Simulation summary

| Compound | Symmetry | Case | Method | Result |
|---|---|---|---|---|
| AlZr<sub>2</sub>Cd | P4/mmm, No. 123 | - | HSE12s | density of states within about 0.2 eV of the Fermi level 0.490 states/eV per atom; mean Fermi velocity 6.365 10⁵ m/s |
| Nb<sub>2</sub>TiZrN<sub>2</sub> | Pm, No. 6 | lattice parameters set to ZrTiMo<sub>2</sub>N<sub>2</sub> values | WC | density of states within about 0.2 eV of the Fermi level 0.422 states/eV per atom |
| orthorhombic tungsten diphosphide | - | +1% biaxial strain parallel to (001) | WC | density of states within about 0.2 eV of the Fermi level 0.193 states/eV per atom |
| GaPdSr | P-6m2, No. 187 | - | BLYP | density of states within about 0.2 eV of the Fermi level 0.678 states/eV per atom |